When Pd2SeS [P-4] is calculated with r²SCAN+rVV10, the volumetric mass density is 7.29 g/cm3, the cohesive energy is 4.08 eV atom⁻¹ and the DOS at EF is 0.026 per eV per atom.

We ran r2SCAN on LaPd4In2 [I4/mmm] and found that its volumetric mass density is 9.78 g/cm3, its energy relative to competing phases is 0 meV atom⁻¹, its cohesive energy is 4.34 eV atom⁻¹ and its DOS at EF is 0.44 per eV per atom.

When Sc4ZrN4 [Cm] is calculated with r2SCAN, the volumetric mass density is 4.66 g/cm3, the energy relative to competing phases is 39 meV atom⁻¹, the cohesive energy is 6.45 eV atom⁻¹ and the DOS at EF is 0.33 per eV per atom.

When ZnInGeAs3 [Cm, No. 8] is calculated with r2SCAN, the volumetric mass density is 5.39 g/cm3, the energy relative to competing phases is 26 meV atom⁻¹, the cohesive energy is 2.97 eV atom⁻¹ and the DOS at EF is 0.00 per eV per atom.

When ZrRu2Au [P4/mmm, No. 123] is calculated with r2SCAN, the volumetric mass density is 12.79 g/cm3, the energy relative to competing phases is 120 meV atom⁻¹, the cohesive energy is 5.73 eV atom⁻¹ and the DOS at EF is 0.85 per eV per atom.

We ran r²SCAN+rVV10 on GdFeO3-type BiMnO3 and found that its volumetric mass density is 8.81 g/cm3, its energy relative to competing phases is 32 meV atom⁻¹, its cohesive energy is 4.65 eV atom⁻¹ and its DOS at EF is 0.14 per eV per atom. As measured, BiMnO3 (perovskite) has a density of 8.43 g/cm³ (from unit-cell volume).

When AgCuHgGeTe4 [I-4, No. 82] is calculated with r2SCAN, the volumetric mass density is 6.51 g/cm3 and the energy relative to competing phases is -1 meV atom⁻¹.

When Ca6ZrSe8 [Fm-3m, No. 225] is calculated with r2SCAN, the volumetric mass density is 3.91 g/cm3, the energy relative to competing phases is 6 meV atom⁻¹ and the cohesive energy is 4.73 eV atom⁻¹.

When Sm3CdN [Pm-3m] is calculated with HSE06, the volumetric mass density is 7.91 g/cm3 and the energy relative to competing phases is -43 meV atom⁻¹.

When MgBe2Te3 [Imm2] is calculated with r²SCAN+rVV10, the volumetric mass density is 4.58 g/cm3, the energy relative to competing phases is 43 meV atom⁻¹ and the cohesive energy is 3.46 eV atom⁻¹.

When Nb9Co4Ge [I4/mcm, No. 140] is calculated with r2SCAN, the volumetric mass density is 8.72 g/cm3, the energy relative to competing phases is 39 meV atom⁻¹, the cohesive energy is 5.91 eV atom⁻¹ and the DOS at EF is 0.75 per eV per atom.

When ordered BeTe0.5Se0.5 [P-4m2, No. 115] is calculated with r²SCAN+rVV10, the volumetric mass density is 4.74 g/cm3, the energy relative to competing phases is 42 meV atom⁻¹ and the cohesive energy is 3.91 eV atom⁻¹.

We ran r2SCAN on Sm2Rh3Ge [R-3m, No. 166] and found that its volumetric mass density is 10.44 g/cm3, its energy relative to competing phases is -14 meV atom⁻¹ and its DOS at EF is 0.52 per eV per atom.

When sulvanite-type Cu3TaTe4 is calculated with r2SCAN, the volumetric mass density is 6.92 g/cm3, the energy relative to competing phases is -92 meV atom⁻¹ and the cohesive energy is 3.91 eV atom⁻¹.

We ran PBEsol on Lu2AgHg [Fm-3m, No. 225] and found that its volumetric mass density is 12.25 g/cm3, its energy relative to competing phases is 1 meV atom⁻¹ and its DOS at EF is 0.68 per eV per atom.

We ran r²SCAN+rVV10 on Y2Bi2O [C2/m] and found that its volumetric mass density is 7.95 g/cm3, its energy relative to competing phases is 94 meV atom⁻¹, its cohesive energy is 5.17 eV atom⁻¹ and its DOS at EF is 0.20 per eV per atom.

We ran r²SCAN+D4 on Ge4Se9 [Pca21] and found that its volumetric mass density is 4.31 g/cm3 and its energy relative to competing phases is 4 meV atom⁻¹.

When YZr3Ir2 [Fd-3m, No. 227] is calculated with r2SCAN, the volumetric mass density is 9.59 g/cm3, the energy relative to competing phases is 178 meV atom⁻¹, the cohesive energy is 6.52 eV atom⁻¹ and the DOS at EF is 1.05 per eV per atom.

We ran r2SCAN on CaAg3Ga2 [Cmmm, No. 65] and found that its volumetric mass density is 7.15 g/cm3, its energy relative to competing phases is 49 meV atom⁻¹, its cohesive energy is 2.98 eV atom⁻¹ and its DOS at EF is 0.33 per eV per atom.

When ordered HfSe1.5S1.5 [Pm, No. 6] is calculated with r²SCAN+D4, the volumetric mass density is 6.31 g/cm3 and the energy relative to competing phases is 67 meV atom⁻¹.

We ran r2SCAN on V2Al3 [C2/m] and found that its volumetric mass density is 4.14 g/cm3, its energy relative to competing phases is 33 meV atom⁻¹ and its DOS at EF is 0.31 per eV per atom.

We ran r²SCAN+D4 on alpha-HIO3 and found that its volumetric mass density is 4.79 g/cm3 and its energy relative to competing phases is 0 meV atom⁻¹. In the lab, HIO3 (P212121) shows a density of 4.629 g/cm³ (273 K).

We ran r2SCAN on Gd5Mo2O12 [C2/m, No. 12] and found that its volumetric mass density is 7.48 g/cm3, its energy relative to competing phases is -35 meV atom⁻¹ and its cohesive energy is 6.71 eV atom⁻¹.

We ran r2SCAN on LaPdCd [P-62m, No. 189] and found that its volumetric mass density is 8.28 g/cm3, its energy relative to competing phases is -2 meV atom⁻¹, its cohesive energy is 3.76 eV atom⁻¹ and its DOS at EF is 0.70 per eV per atom.

When MgSc2S3 [P-3m1, No. 164] is calculated with r2SCAN, the volumetric mass density is 3.29 g/cm3, the energy relative to competing phases is 23 meV atom⁻¹, the cohesive energy is 5.04 eV atom⁻¹ and the DOS at EF is 0.35 per eV per atom.

When Ba2Mn2O5 [Cmcm, No. 63] is calculated with r²SCAN+U, the volumetric mass density is 5.83 g/cm3 and the energy relative to competing phases is 41 meV atom⁻¹.

We ran r2SCAN on NaNb3O8 [P21/c, No. 14] and found that its volumetric mass density is 4.87 g/cm3, its energy relative to competing phases is -14 meV atom⁻¹ and its cohesive energy is 6.44 eV atom⁻¹.

When NdCrB4 [Pbam] is calculated with r2SCAN, the volumetric mass density is 6.29 g/cm3, the energy relative to competing phases is -27 meV atom⁻¹ and the DOS at EF is 0.05 per eV per atom.

We ran r2SCAN on K2Mg3SiP4 [C222, No. 21] and found that its volumetric mass density is 2.08 g/cm3, its energy relative to competing phases is 28 meV atom⁻¹ and its cohesive energy is 3.20 eV atom⁻¹.

We ran r2SCAN on C15 YAl2 and found that its volumetric mass density is 3.92 g/cm3, its energy relative to competing phases is -93 meV atom⁻¹, its cohesive energy is 4.35 eV atom⁻¹ and its DOS at EF is 0.60 per eV per atom. In the lab, it shows a density of 3.933 g/cm³ (X-ray density).

When ZrAgZn [I4mm] is calculated with r2SCAN, the volumetric mass density is 8.17 g/cm3, the energy relative to competing phases is 100 meV atom⁻¹, the cohesive energy is 3.47 eV atom⁻¹ and the DOS at EF is 0.61 per eV per atom.

When SrGeSe2 [Pmc21, No. 26] is calculated with r2SCAN, the volumetric mass density is 5.01 g/cm3, the energy relative to competing phases is 50 meV atom⁻¹ and the cohesive energy is 3.96 eV atom⁻¹.